Calculated properties

ordered ZnS$_{0.75}$Se$_{0.25}$ (space group P3m1) was studied in r²SCAN+D3(BJ)-ATM, where its V/N equals 20.1 Å^3/atom.
Within GGA-PBE, ordered SnSe$_{0.2}$Te$_{0.8}$ (space group C2/m) is found to have a V/N of 31.6 Å^3/atom.